Q: What does optB88-vdW//rev-vdW-DF2 give for CCHCHCHC(a) → CHCHCHC(a) + C(a) on Rh(111) precovered with 4.0 × 10¹⁴ N atoms/cm² (1.01 nm² surface supercell) (remark: the same calculation in rev-vdW-DF2 missed its lab check on clean surfaces' barriers; the layer rearranges into a higher form than its reference, and a lower one may exist)?
A: The Ea,rev (from separately adsorbed products) is 0.67 eV.